We ran ωB97M-V/C-PCM//B3LYP-D4 on the aqueous etch step in which water breaks the Ge-O bond of GeF3-OSiH3 (cluster model for SiGe oxide) (3 additional explicit water molecules, pure water, associative mechanism) (remark: this method missed its lab check) and found that its Δ‡G at 25 °C (greatest increase from the reactants or any preceding local minimum) is 44.7 kJ mol⁻¹ and its log10(k_Eyring/s⁻¹) per bond at 25 °C in pure water is 5.0.
When the reaction Ta(NMe2)5 → Ta(NMe2)4* + NMe2* (Ta(NMe2)5 = pentakis(dimethylamido)tantalum) on Cu (111), bare (cell footprint 0.88 nm²) is calculated with r2SCAN+rVV10 (remark: crowded by its periodic images), the dTS(Ta–N) of the bond cleaved in the reaction is 2.98 Å and the lower bound on the imaginary frequency of the transition state is 156 1/cm.
When NHNH* → NHN* + H* on the N-terminated ε-TaN(10-11) surface is calculated with RPBE//rev-vdW-DF2, the forward activation barrier from the adsorbed reactant is 1.24 eV and the transition-state level on the energy profile, with the gas-phase reactant as zero is -2.35 eV.
When the Fe(001)/P4mm-BaTiO3(001)/Fe(001) junction in short circuit (17 cation layers, TiO2-terminated, bcc Fe strained to match the film, abrupt interfaces, single domain) is calculated with RPBE on r2SCAN+rVV10 geometries (remark: the same calculation in HSE06 missed its lab check; carriers spilled into the film in r2SCAN+rVV10, so barriers and fields reflect a pinned band edge, not the interface), the n-type SBH (polarization away from the interface) is 0.07 eV, the n-type Schottky barrier with polarisation pointing towards the interface is -0.21 eV, the hole SBH at the interface on the tail side of the polarization vector is 1.83 eV and the hole Schottky barrier height with polarization pointing toward the interface is 2.11 eV.
We ran HSE06 on r2SCAN geometries on vacancy-mediated Ru diffusion in titanium carbide (Fm-3m) (substitutional on the Ti site, paired with V_Ti) (remark: not checked against measurements; an upper bound; a lower path may be missing; a hybrid on so coarse a k-mesh is unreliable in a metal; activation energies built on it missed their lab check) and found that its migration barrier in all three dimensions is 5.64 eV.
When an O atom (neighbours Zn at 1.92 Å (which has 4 O), Ga at 1.94 Å (5 O), In at 2.19 Å (5 O), In at 2.35 Å (6 O); 3.21 Å from the defect) at an O vacancy (charge +2; the missing O was bonded to 1 Ga and 2 Zn; nearest metals Zn at 2.4 Å, Ga at 2.5 Å, Zn at 2.7 Å, Zn at 3.0 Å and Zn at 3.4 Å) in non-crystalline In–Ga–Zn oxide with [In]:[Ga]:[Zn] = 5:1:3 (1 eV broadening applied, energy calibrant: measured ZnO peak) is calculated with r2SCAN with half a core hole (remark: not checked against measurements; a learned potential made the glass; includes a lasting rearrangement of the glass), the O K-edge absorption cross section at the 1st of 4 peaks is 0.98 Mb, the O K-edge XAS peak cross-section (peak 2 of 4) is 0.87 Mb, the O K-edge XAS peak height (absolute cross section, 3rd of 4 peaks) is 0.89 Mb and the absolute height of the 4th of 4 oxygen K-edge XAS peaks is 0.91 Mb.
We ran PBEsol + non-self-consistent spin-orbit coupling on rescaled r2SCAN geometries on an isolated [10-10] wire in vacuum, 0.81 nm in diameter, of molybdenum phosphide (P-6m2) (20 atoms/cell, cell formula Mo10P10) (remark: partly reconstructed from the ideal cut) and found that its Fermi-level density of states D(EF) after broadening (EF lying in the energy gap) is 0.341 states/(eV atom).
When the point defect Co_i in AsGeSe (Pnna) is calculated with DFT-HSE06, the shortest Co–Se bond length, q = +2 is 2.45 Å, the shortest Co–As bond length, q = +1 is 2.40 Å and the shortest Co–Ge bond length, q = -1 is 2.31 Å.
When the gas-phase dissociative electron attachment e⁻ + PtI → Pt⁻ + I is calculated with ωB97M-V//ωB97X-D3(BJ) (remark: not checked against measurements; unsure, as CCSD(T) disagrees; includes a large, rough spin-orbit shift), the thermodynamic threshold (T = 0 K) is 0.77 eV.
When the aqueous cleavage of the Ge-O bond of Ge(OH)3-OSiH3 (a cluster model of SiGe's oxide) by HCl (3 further explicit waters, etchant at 1 mol/L, its parts already together, associative path) is calculated with ωB97M-V/C-PCM//B3LYP-D4 (remark: this method missed its lab check; the change with temperature is unreliable), the base-10 logarithm of the per-bond Eyring rate in s⁻¹ at 80 °C and a pre-associated etchant concentration of 1 mol L⁻¹ is 7.3.
We ran DFT-r2SCAN on the Mg–vacancy pair moving on the Ru sublattice in ruthenium (path: the lowest for long-range travel) (remark: a rival form or path lies close; the same calculation in PBEsol missed its lab check) and found that its lowest eigenvalue of the saddle-point elastic dipole tensor relative to the orientation-averaged ground state (positive for lattice expansion) is -1.1 eV, its ΔP2 (ΔP1 ≤ ΔP2 ≤ ΔP3), principal values of the saddle-point elastic dipole minus the orientation-averaged ground-state dipole, positive = expansive is -0.7 eV and its max. principal value of the migration dipole tensor, transition state minus orientational average of the ground state (> 0 for expansion) is 11.9 eV.
When the SiF2(O2CH) + F channel of gas-phase SiF3(O2CH) dissociation is calculated with CCSD(T)//ωB97X-D3(BJ) (remark: not checked against measurements), the bond dissociation energy D_0 is 6.85 eV.
We ran DFT-r2SCAN on an O atom (bonded to 4 Zn; 2.83 Å from the defect) at an O vacancy holding two H (charge 0; as two H on metals; the missing O was bonded to 1 In, 1 Ga and 2 Zn; nearest metals Ga at 1.8 Å, Zn at 1.8 Å, Zn at 2.5 Å, In at 2.9 Å and Zn at 3.5 Å) in amorphous In-Ga-Zn oxide (In:Ga:Zn = 1:3:6) (remark: not checked against measurements; a learned potential made the glass; includes a lasting rearrangement of the glass; with the core hole its sign may differ) and found that its initial-state O 1s core-level binding energy shift relative to the O average in the defect-free film is 0.09 eV and its O 1s BE shift (initial state only, same atom, defective minus pristine) is 0.12 eV.
We ran LAK on r2SCAN geometries on an O atom (bonded to 2 In, 1 Ga and 1 Zn; 2.85 Å from the defect) at interstitial H (charge +1; as a hydroxyl; nearest metals Zn at 2.2 Å, Ga at 2.4 Å, In at 2.7 Å, Ga at 2.8 Å and In at 2.9 Å) in amorphous InGaZnO4 (remark: such values missed their lab check; a learned potential made the glass) and found that its C_Q (e²qQ/h) of ¹⁷O is -1.55 MHz.
When MoO2Cl2 adsorbed on a full inhibitor layer of aniline (bound by aniline → C6H6N* + ½ H2; 2.0 per nm²), less one molecule per cell, on bare Co(0001) (1.47 nm² cell) is calculated with r2SCAN+rVV10 (remark: not checked against measurements), the adsorption energy for molecular (undissociated) adsorption, negative if favourable is -2.94 eV.
When dissociative ionization of gas-phase SiHClI by electron impact to give SiHCl⁺ + I + 2e⁻ is calculated with r2SCAN-D4//ωB97X-D3(BJ) (remark: not checked against measurements), the thermodynamic threshold (T = 0 K) is 11.14 eV.
We ran one-shot HSE06 on r2SCAN+rVV10 orbitals and geometries on a free-standing (100) film of 6 cation layers cut from monoclinic (P21/c) HfO2 (with 2 × (O replaced by 2 F) on each face per 27 Å² cell) (remark: not checked against measurements; the k-mesh can miss a band edge) and found that its depth of the bulk conduction band minimum below the mean vacuum level of the two faces is 2.53 eV.
We ran a collision-limit estimate on CCSD(T)//PBE0-D3(BJ) on the gas-phase reaction TiCl2(NMe2)2 → TiCl(NMe2)2 + Cl (remark: not checked against measurements) and found that its log10 k∞ (s⁻¹), upper bound, 200 °C is -32.4, its log10 k∞ (s⁻¹), upper bound, 300 °C is -23.8 and its log10 k∞ (s⁻¹), upper bound, 400 °C is -17.7.
We ran ωB97X-D3(BJ) on gaseous SiCl2(NH2)2 (name: diaminodichlorosilane) and found that its center-to-ligand Si-Cl separation is 2.053 Å, its center-to-ligand Si-N separation is 1.691 Å, its angle between two Si–Cl bonds is 106 °, its narrowest Cl–Si–N angle is 105 °, its widest angle at silicon between Si–Cl and Si–N bonds is 116 ° and its angle between two Si–N bonds is 109 °.
When gaseous SiMe2I2 (name: diiododimethylsilane) is calculated with ωB97M-V//ωB97X-D3(BJ), the energy change of the cation on relaxation from the neutral geometry (with rearrangement) is -0.55 eV.
We ran rev-vdW-DF2 on Al(C2H5)F2* → AlF2* + C2H5* on Al/Rh-terminated RhAl(110) (remark: this method missed its lab check) and found that its forward activation barrier from the adsorbed reactant is 0.74 eV and its transition-state level on the energy profile, with the gas-phase reactant as zero is -1.19 eV.
We ran r2SCAN ΔSCF on the point defect As_Si in silicon (charge +1, atom: Si with 3 Si at 2.36 Å and 1 As at 2.42 Å, 2.4 Å from the defect) (remark: such values missed their lab check; one k-point can split like atoms by about 0.3 eV; the frozen core may make Si's shifts 10 to 20% too large) and found that its Si 2p XPS chemical shift relative to the defect-free host is 0.80 eV, its initial-state component of the silicon 2p XPS chemical shift, referenced to the defect-free host is 0.82 eV and its ΔEB(Si 2p) due to final-state effects (vs. the pristine host) is -0.02 eV.
We ran transition-state theory on ωB97M-V//r2SCAN+rVV10 on the reaction Hhfac → hfac* + H* (by O-H scission, opening one of the surface's Si-N bonds; Hhfac = hexafluoroacetylacetone (enol)) on non-crystalline Si3N4 with 4.3 surface NH2 and 4.3 surface NH per square nanometer (surface cell area 1.16 nm², p = 10 Pa) (remark: r2SCAN+rVV10 missed its lab check on sticking probabilities; its edge-sharing tetrahedra may be unusually reactive; one patch of a glass that a learned potential made; the product can fall back, so it assumes a further step that takes 1 s; the slab has a lower form; with estimated vibrations) and found that its log₁₀ of the net reaction rate per surface site (s⁻¹) at 150 °C, side reactions ignored is -4.0, its log₁₀ of the net reaction rate per surface site (s⁻¹) at 250 °C, side reactions ignored is -5.9, its log₁₀ of the net reaction rate per surface site (s⁻¹) at 350 °C, side reactions ignored is -7.2 and its log₁₀ of the net reaction rate per surface site (s⁻¹) at 450 °C, side reactions ignored is -8.1.
When a vacancy of Ga next to interstitial H in wurtzite GaN (P63mc) (charge +1, spin 3/2, about Cs symmetry) is calculated with PBEsol on HSE06 geometries (remark: a state with opposed spins is lower; the ground state is unsure), the integrated spin density summed over all Ga sites is 0.01 electrons, the integrated spin density summed over all H sites is 0.02 electrons and the integrated spin density summed over all N sites is 2.96 electrons.
We ran a collision-limit estimate on ωB97M-V//PBE0-D3(BJ) on the gas-phase reaction GeH2(SMe2) → GeH2 + Me2S (remark: not checked against measurements) and found that its log10 k∞ (s⁻¹), upper bound, 200 °C is 6.8, its log10 k∞ (s⁻¹), upper bound, 300 °C is 8.6 and its log10 k∞ (s⁻¹), upper bound, 400 °C is 9.8.
When the gas-phase reaction AlF2Cl → AlFCl + F is calculated with PBE0-D3(BJ) (remark: not checked against measurements), the ΔH_diss(298 K) of the bond is 615.3 kJ mol⁻¹ and the ΔS_rxn at 298 K and 1 bar is 143 J/(mol K).
When Sb-doped wurtzite GaN with Sb on 8.33% of cation sites (stress-free, Ga44Sb4N48 SQS supercell, one configuration) is calculated with DFT (LDA) (remark: the same calculation in r2SCAN+rVV10 missed its lab check), the εxx^∞ (x ⊥ c) is 6.55 and the ε∞ (E ∥ c) is 6.89.
We ran transition-state theory on optB88-vdW//r2SCAN+rVV10 on HfCl4 adsorbed on a full inhibitor layer of butylphosphonic acid (bound by BuPO3H2 + OH* → PC4H10O3* + H2O; 5.4 per nm²) on amorphous Al2O3 surface bearing 7.2 OH groups per nm² (cell footprint 1.11 nm²) (remark: not checked against measurements; one patch of a glass that a learned potential made; the reference layer relaxed to a lower form; the slab has a lower form; with estimated vibrations) and found that its base-10 logarithm of the rate constant for desorption of the intact molecule in s⁻¹ at 150 °C is 11.2, its base-10 logarithm of the rate constant for desorption of the intact molecule in s⁻¹ at 250 °C is 12.2 and its base-10 logarithm of the rate constant for desorption of the intact molecule in s⁻¹ at 350 °C is 12.9.
We ran dielectric-dependent range-separated hybrid r2SCAN on Ti adatom on free-standing monolayer 2H-WS2 (remark: a charge is only barely stable) and found that its preferred charge state when the Fermi level lies at the middle of the band gap is 1 e, its upper end of the range of stable charges is 2 e and its smallest stable q (signed) is -1 e.
We ran PW6B95-D3(BJ)//ωB97X-D3(BJ) on the gas-phase reaction RuO4 + Si(OSiH3)3 → RuO3 + Si(O)(OSiH3)3 (second reactant: a molecular model of an E′ centre, which is a threefold Si with an unpaired electron; surface modeled: silica) (remark: not checked against measurements; the pair has a much lower bound form, so the molecule may stay on the site instead) and found that its ΔH_rxn at 298 K is -136.7 kJ mol⁻¹.
We ran LAK on r2SCAN geometries on an In atom (bonded to 5 O; to 6 O without the defect; 3.68 Å from the defect) at an O vacancy (charge +2; the missing O was bonded to 1 In, 1 Ga and 1 Zn; nearest metals Zn at 2.4 Å, Ga at 2.7 Å, In at 2.8 Å, Zn at 3.2 Å and Zn at 3.3 Å) in amorphous In-Ga-Zn oxide (In:Ga:Zn = 5:1:6) (remark: such values missed their lab check, which had only other elements; a learned potential made the glass) and found that its C_Q (e²qQ/h) of ¹¹⁵In is 138 MHz.
We ran B2GP-PLYP-D3(BJ)//ωB97X-D3(BJ) on the gas-phase ion-pair formation e⁻ + ScCl2(OiPr) → ScCl(OiPr)⁺ + Cl⁻ + e⁻ (remark: not checked against measurements) and found that its thermodynamic threshold (T = 0 K) is 7.99 eV.